Within ωB97M-V without VV10//ωB97X-D3(BJ), gaseous TiFCl2 (name: dichlorofluorotitanium) is found to have a net dipole moment of 0.27 D.
the gas-phase dissociative ionization e⁻ + InMe2(NEtMe) → InMe(NEtMe) + CH3⁺ + 2 e⁻ was studied in PBE0-D3(BJ)//ωB97X-D3(BJ) (remark: not checked against measurements), where its thermochemical onset at 0 K equals 12.60 eV.
Within rev-vdW-DF2, the reaction cyclo[C(CH3)(SiH)CHCHCHCH]* → (MeCp)* + SiH* on Sc/Si-terminated ScSi(010) (axes c < a < b) (remark: this method missed its lab check; the program warned about an electronic state) is found to have a reaction barrier measured from the adsorbed reactant of 0.24 eV.
the gas-phase ion-pair formation e⁻ + Rh(C5Me5)(CO)2 → Rh(C5Me5)(CO)⁻ + CO⁺ + e⁻ was studied in B2GP-PLYP-D3(BJ)//ωB97X-D3(BJ) (remark: not checked against measurements), where its thermochemical onset at 0 K equals 15.19 eV.
Within rev-vdW-DF2, the band of the antisymmetric C-H stretch of CH3 bonded to Si (6 modes per cell) at the reacting site after the step Ge-H* + SiMe3(NMe2) → Ge-SiMe3* + HNMe2 on Ge(100)-(2×1), with one H on each dimer atom (1.3 nm² cell) (remark: not checked against measurements; the product may have lower forms) is found to have an infrared intensity I_⊥ (per cell, field perpendicular to the surface plane) of 12 km/mol.
the ionizing electron–AgCl(NH3) collision producing AgCl + NH3⁺ + 2e in the gas phase was studied in CCSD(T)//ωB97X-D3(BJ) (remark: not checked against measurements), where its thermochemical onset at 0 K equals 11.45 eV.
An O atom (bonded to 1 In and 3 Zn at 1.93 to 2.17 Å) in a-InGaZnO4 model prepared by cooling at 3 K/ps (quenched structure 8, no defects) was studied in LAK on r²SCAN geometries (remark: such values missed their lab check; a learned potential made the glass), where its nuclear quadrupole coupling constant C_Q of ¹⁷O equals -1.67 MHz.
Within ωB97M(2)//PBE0-D3(BJ), the gas-phase reaction AlH(CH3)I → AlI + CH4 (remark: not checked against measurements) is found to have a 298 K enthalpy of reaction of 53.2 kJ mol⁻¹.
The recoil ejection of O from the surface of bare α-Al2O3(1-102) (kick along the outward normal to the O atom, which has 3 O-Al bonds to the surface and is outermost, 1.22 nm² cell at 0 K, one trajectory after a recoil of 11.69 eV) was studied in r²SCAN molecular dynamics, where its O kinetic energy perpendicular to the surface at 4.62 fs equals 10.33 eV, its O kinetic energy perpendicular to the surface at 9.76 fs equals 7.57 eV, its O kinetic energy perpendicular to the surface at 14.81 fs equals 5.19 eV, its O kinetic energy perpendicular to the surface at 22.38 fs equals 3.06 eV, its O kinetic energy perpendicular to the surface at 32.19 fs equals 1.89 eV and its O kinetic energy perpendicular to the surface at 44.05 fs equals 1.30 eV.
Within DFT (PBEsol), Sn_Al at the (211) twin boundary in θ-CuAl2 (areal solute density 1/0.74 nm⁻²) (remark: not checked against measurements) is found to have a change in ideal work of separation per segregant atom, Rice-Wang thermodynamic model, segregant at its most favourable site on either fracture surface (negative if embrittling) of -0.75 eV.
Within r2SCAN meta-GGA, a threefold-coordinated Si atom (Si_3≡Si•) near the interface of HfO2/SiO2 on Si(001) (0.4 Å into the Si from interface 1, the upper (001) face of Si against SiO2, total charge +1, reaction: Si-H + H on an anion → bare Si + H2) (remark: one path at one site in one model; the reactants have a lower arrangement; the same calculation in HSE06 missed its lab check) is found to have an activation energy of the forward reaction of 1.01 eV.
Within RPBE//r²SCAN+rVV10, the etch step (*O)3Si(OH) + HI(g) → (*O)3SiI + H2O(g) (HI replacing OH) on α-cristobalite SiO2(101) with 4.9 single Si-OH groups per nm² (cell area 1.63 nm²) (remark: not checked against measurements) is found to have an initial-state adsorption energy E_ads (negative values indicate binding) of 0.00 eV, an E_rxn, isolated reactants to isolated products of 0.40 eV, a reaction energy from the separated reactants to the separated products, at the best site found of 0.37 eV, an energy of the adsorbed products relative to the separated reactants, before desorption of 0.13 eV and a product desorption energy of 0.26 eV.